Computed values

G0W0 from r2SCAN predicts that MoBO4 in I41/amd (start: r²SCAN) has a band gap by G0W0 from r2SCAN of 1.48 eV, a least direct gap within one spin by G0W0 from r2SCAN of 2.01 eV, a splitting of the conduction edge between the spins by G0W0 from r2SCAN of 0.00 eV and a splitting of the valence edge between the spins by G0W0 from r2SCAN of 0.00 eV. G0W0 from r2SCAN gives CuScO3 in Pnma (start: r²SCAN) a band gap by G0W0 from r2SCAN of 1.56 eV, a least direct gap within one spin by G0W0 from r2SCAN of 1.62 eV, a splitting of the conduction edge between the spins by G0W0 from r2SCAN of 0.00 eV and a splitting of the valence edge between the spins by G0W0 from r2SCAN of 0.00 eV. G0W0 from r2SCAN predicts that Cu2Ti3O8 in C2/m (start: r²SCAN) has a band gap by G0W0 from r2SCAN of 2.39 eV, a least direct gap within one spin by G0W0 from r2SCAN of 2.49 eV, a splitting of the conduction edge between the spins by G0W0 from r2SCAN of 0.00 eV and a splitting of the valence edge between the spins by G0W0 from r2SCAN of 0.00 eV.